{"formula": "SiGe (F-43m) with Mg on 1.56% of the Si sites (3.7×10²⁰ cm⁻³)", "case": "ordered alloy, periodic array of neutral dopants, at the undoped r2SCAN lattice", "xc": "DFT-r2SCAN", "remark": "not checked against measurements", "mean linear lattice strain if the cell were freed [%]": 0.125, "linear lattice strain per dopant density [Å³]": 3.40, "theoretical change in the band gap from the dopants' lattice strain alone [eV]": 0.006}
{"formula": "F-43m GaP host with germanium incorporated at 3.12% of the gallium lattice positions (7.7×10²⁰ cm⁻³)", "case": "neutral dopants arranged periodically, cell fixed to the undoped r2SCAN cell", "xc": "DFT-r2SCAN", "remark": "not checked against measurements", "mean linear lattice strain if the cell were freed [%]": 0.053, "linear lattice strain per dopant density [Å³]": 0.69, "theoretical change in the band gap from the dopants' lattice strain alone [eV]": 0.003}
{"formula": "hexagonal GaN (P63mc) with Hf substituting for 6.25% of the Ga atoms (2.7×10²¹ cm⁻³)", "case": "neutral dopants arranged periodically, cell fixed to the undoped r2SCAN cell", "xc": "DFT-r2SCAN", "remark": "not checked against measurements", "mean linear lattice strain if the cell were freed [%]": 1.055, "lattice strain along c if the cell were freed [%]": 1.015, "lattice strain perpendicular to c if the cell were freed [%]": 1.075, "linear lattice strain per dopant density [Å³]": 3.84, "theoretical change in the band gap from the dopants' lattice strain alone [eV]": -0.210}